Crystal  Symmetry  Case  Method  Remark  net spin magnetisation per cell [Bohr magnetons]  Largest on-site spin moment [Bohr magnetons]
antifluorite lithia  -  Ge dopant on an O site, 1/16 substitution  DFT (LDA)  -  2  0.364
2H-VSe2  P63/mmc  neutral O interstitial, 24-atom cell  DFT (LDA)  doubtful: the moment doesn't fit the electron count, so bands are partly filled on this k-mesh  5.36  1.111
monoclinic K2PbZrSe4  P2/m  Cl dopant on a Se site (6-fold site), 1/16 substitution  DFT-r2SCAN  -  1  0.275
TaFe4Rh  F-43m  -  DFT-PBEsol  -  26.65  1.693
rhombohedral PbBrI  R-3m  neutral Br interstitial, 24-atom host supercell  r²SCAN+rVV10  -  1  0.252
monoclinic GeSH2  Cm  neutral H vacancy (site 1 of 2), 36-atom host supercell  DFT-r2SCAN  -  1  0.244
trigonal Al6P3AsSb2  P3m1  Si dopant on an Al site (site 4 of 6), 1/18 substitution  DFT-r2SCAN  doubtful  0.333  0.012
triclinic TiVO4  P-1  S dopant on an O site (site 3 of 4), 1/24 substitution  DFT-r2SCAN  -  6  0.784